Simulation summary

1. Zn4BeS5 (I-4): r2SCAN formation energy -1.02 eV per atom
2. Ni4MgO8 (R-3m): r2SCAN+U formation energy -1.19 eV per atom
3. MgB9N (R-3m): HSE06 formation energy -0.41 eV per atom
4. CrTaB4 (P6/mmm): r2SCAN formation energy -0.56 eV per atom